Computed values

crystal & symmetry & system & functional & remark & result & expt. \\
\hline
RuCo4Cu3 & Pmmm & - & DFT-PBEsol & - & volume 11.2 Å³/atom & - \\
Mg2OsGa3 & R-3m & - & SevenNet-l3i5 (machine-learned potential) & - & volume 16.8 Å³/atom & - \\
Ca2CdPBi & Cmc21 & - & LC-ωPBE & - & calculated band gap 5.13 eV & - \\
FeNbF6 & Fm-3m & - & rVV10 & - & formation energy -2.71 eV/atom & - \\
TiPtTe4 & P2/m & at 2 GPa & OFR2 & - & calculated band gap 0.00 eV & - \\
BaYSe2H & P4/mmm & - & mBEEF & - & electron effective mass 0.50 m_e & - \\
CdCoF5 & Immm & no spin & DFT-r2SCAN & doubtful: two programs disagree under PBEsol & energy relative to the ferromagnetic start 362.9 meV per Co atom & - \\
ordered Mg0.5Cd0.5Se & P3m1 & - & HSE06@PBE & - & calculated band gap 2.20 eV & - \\
MoW3Se7Te & P3m1 & - & DFT (LDA) & - & electron effective mass 0.59 m_e & - \\
C7H4Cl2O & P21 & +3% biaxial strain in the (001) plane & r²SCAN+D3(BJ) & - & hole mass (harmonic mean over directions) 2.986 m_e; energy relative to the unstrained cell 1.047 meV/atom; mean in-plane stress, positive in tension 0.445 GPa & - \\
NaRhF6 & R-3 & +1% biaxial strain in the (0001) plane & DFT-PBEsol & - & magnetic moment 0.25 μB/atom & - \\
AuVO3 & R-3 & - & DFT-PBEsol & - & calculated smallest direct gap 0.437 eV & - \\
SrAsH & R3m & -1.5% biaxial strain in the (0001) plane & DFT-PBEsol & - & electron effective mass 0.33 m_e & - \\
Ta3Mn8Zn & P3m1 & - & MACE-MPA-0 (machine-learned potential) & - & lowest optical phonon at the zone centre (negative if imaginary) 67.50 cm⁻¹ & - \\
CoAg7 & Fm-3m & on the lattice of CoPd7 & DFT-HSE06 & doubtful & shear modulus (Hill average) 63.69 GPa; Young's modulus (Hill average) 173.0 GPa; elastic constant C11 249.4 GPa; elastic constant C12 180.6 GPa; elastic constant C44 96.15 GPa; Poisson's ratio (Hill average) 0.358 & - \\
scandium(III) sulfide & Fddd & +1.6% uniaxial strain along [001], other dimensions held & LAK & - & calculated smallest direct gap 1.705 eV & unstrained Sc2S3 (Fddd): band gap 2.78 eV \\